Calculated properties

With DFT (r2SCAN), we obtain for a neutral vacant Pb site (Va(Pb)) (site 2 of 4) in Pb7HgTe8 (Pmmm) (32-atom simulation cell, with respect to the elemental phases) a defect formation energy of 2.2 eV.
With DFT (LDA), we obtain for ordered Ta0.5Nb0.5Ni4Al (P-4m2) (remark: doubtful: it includes the strain energy of another functional's geometry) an energy of mixing from NbNi4Al and TaNi4Al in the F-43m structure of -0.466 meV/atom.
With DFT-PBEsol, we obtain for a neutral vacant Al site (Va(Al)) (next to 4 P) in ordered In0.5Al0.5P0.75As0.25 (Cm) (32-atom simulation cell, with respect to the elemental phases) a defect formation energy of 4.6 eV.
With DFT-PBEsol, we obtain for Mg7Pd2Ag (P3m1) a volume of 20 Å³/atom.
Calculations on Ga3AlAs2Sb2 (Cm) with SevenNet-l3i5 (machine-learned potential) yield a bulk modulus of 49 GPa.
With hybrid DFT (HSE06), we obtain for W2Co3 (Fdd2) (remark: doubtful: it includes the strain energy of another functional's geometry) an energy of formation of 0.6 eV/atom.
With SOGGA, we obtain for a neutral vacant O site (Va(O)) (site 1 of 3) in CaRuBi2O8 (P2/m) (24-atom simulation cell, with respect to the elemental phases) a defect formation energy of 0.5 eV.
Calculations on Ca2Ir4ZnGa3 (P-4m2) with rSCAN (remark: doubtful: it includes the strain energy of another functional's geometry) yield an energy of formation of -0.6 eV/atom.
With DFT-PBEsol, we obtain for a slab cut parallel to the (110) plane of PbO2 (approximately 9 Å thick, with Se on the outermost O sites) a mean distance to the nearest neighbour of 2.153 Å, a height between the outermost atoms of 10.03 Å and a distance from a replaced site to the nearest atom of the rest of the film of 2.567 Å.
With r²SCAN+D3(BJ), we obtain for MgB2F8 (C2/m) (remark: doubtful) a lattice constant c of 5.563 Å and a mean spacing of the layers of 5.563 Å.
With MACE-MPA-0 (machine-learned potential), we obtain for a neutral vacant I site (Va(I)) in Cu2HgI4 (P-42m) (28-atom simulation cell, with respect to the elemental phases) a defect formation energy of 1.2 eV.
With DSH, we obtain for Pd on the Ni site (Pd(Ni)) in HNiOF (R3m) (sublattice concentration 1/7) a largest spin moment on one atom of 1.831 μB.
Calculations on MgLu2TiO6(11-20) surface (R-3) (5.4 Å thin film) with DFT-PBEsol yield a surface energy of 1.1 J/m2.
With HSE12s, we obtain for Ti on the Sn site (Ti(Sn)) in CaBi2SnO6 (R3) (sublattice concentration 1/4) a calculated widest gap near the Fermi level of 4.207 eV and a calculated gap between filled and empty levels of 4.207 eV.
With HISS, we obtain for Ca on the Sr site (Ca(Sr)) (site 1 of 2) in Sr2Cu (Pnma) (sublattice concentration 1/16) a density of states within about 0.4 eV of the Fermi level of 0.675 states/eV per atom.
Calculations on the (001) surface of K2MgH4 (I4/mmm) (20.1 Å film) with LAK yield an electron affinity of 0.5 eV.